We ran r²SCAN+rVV10 on the reaction Si-N + NH3 → Si-NH2 + H-N of one molecule with one Si-N bond in Si$_{2}$N$_{2}$O glass (one typical site with d(Si–N) = 1.72 Å, CN(attacked Si) = 4 N, CN(leaving N) = 3 Si, ∠Si–N–Si = 118° and 128° to this bond, evaluated in the reactant complex) (remark: a learned potential made the glass) and found that its Si···N separation of the attacked centre and the leaving atom is 1.76 angstrom, its Si(attacked)–N(molecule) distance is 2.10 angstrom, its interatomic distance between the reacting molecule's N and the migrating H is 1.02 angstrom and its d(N_leaving–H_transferred) is 2.80 angstrom.

When an O atom (bonded to 2 In and 1 Ga; to 3 In and 1 Ga without the defect; 3.33 Å from the defect) at an O vacancy holding one H (charge -1; as H on metal; the missing O was bonded to 3 In and 1 Ga; nearest metals In at 1.6 Å, In at 1.7 Å, In at 2.5 Å, In at 3.3 Å and In at 3.4 Å) in a-InGaZnO (In:Ga:Zn = 4:1:1) is calculated with LAK on r²SCAN geometries (remark: such values missed their lab check; a learned potential made the glass; it may ionize in a larger cell; metals trap two of the electrons, and in HSE06 such forms are almost never as stable as charge +1), the ¹⁷O C_Q is -2.78 MHz.

We ran ωB97M-V//r²SCAN+rVV10 on CoCp2 adsorbed on amorphous HfO2 with 6.7 OH per nm² (associative (non-dissociative) adsorption at 0.84 nm⁻²) (remark: not checked against measurements; one small patch, and a learned potential made the glass) and found that its electronic adsorption energy ΔE$_{ads}$, exothermic negative is -1.12 eV.

We ran scalar-relativistic CCSD(T) on the Mo + Rh system (two neutral atoms in free space) (lowest electronic state found, unrestricted calculation) (remark: less sure, as one determinant describes the pair poorly; unlike r2SCAN's) and found that its 2M_S at R = 1.8 Å is 1.

We ran PBEsol on r²SCAN+rVV10 geometries on an unsupported (010) nanosheet comprising 8 cationic layers of antipolar Pbca-ZrO$_{2}$ (indices defined for lattice constants 10.1, 5.3, 5.1 Å, nothing adsorbed) (remark: not checked against measurements) and found that its γ$_{surf}$ (mean of both faces) is 1.57 J/m2, its energy with respect to the bulk monoclinic (P21/c) phase is 355.7 meV per cation, its parent bulk phase energy with the monoclinic (P21/c) bulk set to zero is 41.0 meV per cation and its absolute difference in E$_{vac}$ between the top and bottom surfaces is 0.00 eV.

We ran r²SCAN+rVV10 on a surface O atom (bonded to H and Zn, and to C of the adsorbate; donating an H bond to O; 0.6 Å above the adsorbate-free surface's top heavy atom) beside intact adsorbed acetic acid on ZnO(0001) (wurtzite, hydroxylated, 5.6 bridging OH/nm²) (adsorption density 0.92 nm⁻²) (remark: the slab has an unscreened polarization field; at best metastable, as a reacted form is lower; a bond of the surface opens) and found that its oxygen–hydrogen bond length is 1.06 angstrom, its oxygen–zinc bond length is 2.03 angstrom, its d(O–C_ads) is 1.45 angstrom and its hydrogen-bond distance from the donated H to the O acceptor is 1.47 angstrom.

We ran RPBE//rev-vdW-DF2 on the reaction RhH* → Rh* + H* on Al/Rh-terminated RhAl(110) and found that its activation energy from the adsorbed reactant is 0.14 eV.

We ran optB88-vdW//rev-vdW-DF2 on the reaction PFO* → PO* + F* on Rh(211) (remark: the same calculation in rev-vdW-DF2 missed its lab check) and found that its activation energy from the adsorbed reactant is 0.73 eV.

We ran r²SCAN+rVV10//rev-vdW-DF2 on SiH$_{2}$N(CH$_{3}$)$_{2}$* dissociation to N(CH$_{3}$)$_{2}$* + SiH$_{2}$* on Si-terminated WSi$_{2}$(112) (tetragonal phase) (remark: the same calculation in rev-vdW-DF2 missed its lab check) and found that its activation energy from the adsorbed reactant is 0.45 eV.

We ran B3LYP-D4/C-PCM on the first transition state in the aqueous cleavage of the Si-O bond of Si(OSiH3)F2-OSiH3 (a cluster model of SiO2) by water (helped by acetic acid) (3 further explicit waters, etchant at 1 mol/L, associative path; at this point: Si-O forms) and found that its r(Si–O_leaving) is 1.602 angstrom, its imaginary frequency (absolute value) is 168 cm-1, its length of the forming Si–O bond is 2.315 angstrom and its entering group–reaction centre–leaving group angle is 84 °.

We ran scalar-relativistic ωB97M-V on the Zn + Sb system (two neutral atoms in free space) (lowest potential curve found, separated-atom asymptote set to zero) (remark: not checked against measurements) and found that its interaction energy ΔE$_{int}$ at 1.3 Å is 43.30 eV, its interaction energy ΔE$_{int}$ at 1.4 Å is 28.24 eV, its interaction energy ΔE$_{int}$ at 1.5 Å is 18.50 eV, its interaction energy ΔE$_{int}$ at 1.6 Å is 12.10 eV, its interaction energy ΔE$_{int}$ at 1.8 Å is 4.989 eV and its interaction energy ΔE$_{int}$ at 2 Å is 1.874 eV.

When N/Ti-terminated TiN(100) with adsorbed Ti(HCl)(NH$_{2}$)Cl$_{2}$ is calculated with rev-vdW-DF2, the shortest Ti-N distance (adsorbate Ti, surface N) is 1.94 angstrom, the nearest-neighbour distance from adsorbate Ti to surface Ti is 2.89 angstrom, the shortest Cl-Ti distance (adsorbate Cl, surface Ti) is 2.59 angstrom, the shortest N-Ti distance (adsorbate N, surface Ti) is 2.19 angstrom, the longest intra-adsorbate Ti-Cl bond length is 2.66 angstrom and the Cl-H bond length of the adsorbed species is 1.39 angstrom.

When the point defect Pt$_\text{Al}$ in 2H-aluminium nitride (1E20 defects/cm3 of charge -3, Pt relaxes away from the ideal site, no phonon scattering by carriers, single-mode RTA, 300 K) is calculated with PBEsol (partly with r²SCAN force constants) + T-matrix and Boltzmann transport (remark: the same calculation in r2SCAN missed its lab check on dopants that give free carriers; the defect's scattering is probably a little low), the phonon frequency at 50% cumulative lattice thermal conductivity is 6.4 THz and the phonon MFP at 50% thermal conductivity accumulation is 33 nm.

When the reaction CHNH2* → CNH2* + H* on Sc/Si-terminated ScSi(010) (axes c < a < b) is calculated with RPBE//rev-vdW-DF2 (remark: not checked against measurements; the program warned about an electronic state), the reaction energy relative to isolated adsorbed species, without coadsorbate interactions is 0.04 eV.

When the point defect B$_\text{O}$ in cubic scandium(III) oxide (Ia$\bar{3}$) is calculated with DFT (r2SCAN) (remark: this charge state isn't settled), the shortest B–O separation, defect charge -1 is 1.54 angstrom, the distance of the B atom from the lattice site, charge -1 is 1.41 angstrom, the shortest B–Sc separation, defect charge -3 is 2.10 angstrom and the distance of the B atom from the lattice site, charge -3 is 0.31 angstrom.

When N-covered HfN(100) surface with Hf/N termination (atomic N adlayer) (surface cell area 1.03 nm²) is calculated with RPBE//rev-vdW-DF2 (remark: not checked against measurements; the surface itself rearranges; the program warned about an electronic state), the E$_{f}$ per adsorbate at 3.9 nm⁻² (average, referenced to N$_{2}$(g)) is 0.56 eV, the E$_{f}$ per adsorbate at 10.7 nm⁻² (average, referenced to N$_{2}$(g)) is 0.80 eV and the E$_{f}$ per adsorbate at 11.7 nm⁻² (average, referenced to N$_{2}$(g)) is 0.96 eV.

We ran CCSD(T)//ωB97X-D3(BJ) on the gas-phase dissociative ionization e⁻ + HfBr(NMe2) → HfBr⁺ + NMe2 + 2 e⁻ (remark: not checked against measurements; the spin-orbit correction may lower a closed shell slightly too much) and found that its thermodynamic energy threshold E$_{thr}$ at 0 K is 11.22 eV.

When the gas-phase reaction [MgF2]2 → 2 MgF2 is calculated with r²SCAN-D4//PBE0-D3(BJ) (remark: not checked against measurements), the dissociation enthalpy at 298 K is 255.0 kJ mol⁻¹.

When an In atom (neighbours O at 2.05, 2.13, 2.16, 2.17 and 2.37 Å; H at 1.93 Å; nearest metal In at 3.03 Å; 1.93 Å from the defect) at interstitial H (charge -1; as H on metal; nearest metals In at 1.9 Å, In at 2.0 Å, In at 2.9 Å, In at 3.0 Å and In at 3.2 Å) in In$_{2}$O$_{3}$ in the amorphous phase is calculated with DFT (r2SCAN) (remark: such values missed their lab check, which had only other elements; a learned potential made the glass; usually not the lowest form at this charge), the ¹¹⁵In NMR quadrupolar coupling parameter C_Q is 250 MHz and the quadrupole asymmetry parameter η is 0.72.

When the reaction O-H* + ZrCl4 → O-ZrCl3* + HCl (first ligand exchange) on germanium (100)-(2×1) surface passivated with one OH and one H per dimer, OH groups in a line on one side of the dimer row (1.28 nm² surface cell) is calculated with RPBE//r²SCAN+rVV10 (remark: not checked against measurements), the E$_{ads}$ of the unreacted molecule (negative = bound) is -0.11 eV, the E$_{rxn}$ (separated products vs. separated reactants) is 0.36 eV, the reaction energy from separated reactants to adsorbed products, before desorption is 0.43 eV and the desorption energy of the volatile product is -0.07 eV.

When a Ga atom (bonded to 4 O and 1 H; to 5 O without the defect; 1.82 Å from the defect) at an O vacancy holding two H (charge 0; as two H on metals; the missing O was bonded to 1 Ga and 3 Zn; nearest metals Ga at 1.8 Å, Zn at 2.0 Å, Zn at 2.2 Å, Zn at 2.2 Å and Ga at 3.0 Å) in a-InGaZnO (In:Ga:Zn = 1:3:2) is calculated with DFT (r2SCAN) (remark: such values missed their lab check; a learned potential made the glass), the C_Q(⁷¹Ga) is 20.4 MHz and the quadrupole asymmetry parameter η is 0.56.

When the reaction O-SiMe3* + NH2 → O-SiMe2(CH2)* + NH3 (hydrogen abstraction by a radical; following O-H* + SiMe3(NMe2) → O-SiMe3* + HNMe2; the grafted Si is bonded to one O of the surface) on α-cristobalite SiO2(101) with 4.9 single silanols per nm² (1.63 nm² cell) is calculated with transition-state theory on ωB97M-V//r²SCAN+rVV10 (remark: not checked against measurements; depends on whether the radical takes a hydrogen bond), the common logarithm of the rate constant in s⁻¹ for the adsorbed reactant to cross the barrier at 300 °C is 7.0 and the common logarithm of the rate constant in s⁻¹ for the adsorbed reactant to cross the barrier at 400 °C is 8.0.

We ran DFT (r2SCAN) on Ag on Ge's site in zinc-blende GeSi (F-43m) and found that its net atomic charge of Ag from Bader analysis, defect charge state 0 is -0.52 e, its net atomic charge of Ag from Bader analysis, defect charge state -1 is -0.62 e and its net atomic charge of Ag from Bader analysis, defect charge state -2 is -0.65 e.

When the gas-phase reaction CH3CH2CH2CH3 → 2 C2H5 is calculated with a collision-limit estimate on r²SCAN-D4//PBE0-D3(BJ) with Lindemann falloff (remark: not checked against measurements), the log10(k$_{max}$ / s⁻¹) at 300 °C in 100 Pa N$_{2}$, with k$_{max}$ an upper bound on the rate constant is -9.0.